Calculated properties

Q: What does AM05 give for MgCd5Se2Te4 [P3m1]?
A: The CBM effective mass is 0.08 m₀.

Q: What does HSE06 give for Ba2V3O9 [P21] (+1.5% uniaxial strain along [001])?
A: The magnetic moment is 0.07 Bohr magnetons per atom.